Calculated properties

amorphous InGaZnO4 quenched at 3 K/ps, O atom (bonded to 2 In and 2 Zn; 2.98 Å from the defect) at an O vacancy holding two H (charge 0; as two H on metals; the missing O was bonded to 2 In, 1 Ga and 1 Zn; nearest metals Ga at 1.7 Å, Zn at 2.0 Å, In at 2.2 Å, In at 2.6 Å and Zn at 3.3 Å); DFT-r2SCAN (remark: not checked against measurements; a learned potential made the glass; with the core hole its sign may differ); initial-state ΔBE(O 1s) vs. the O mean in the defect-free film 0.49 eV; change in the atom's initial-state O 1s binding energy on introducing the defect 0.17 eV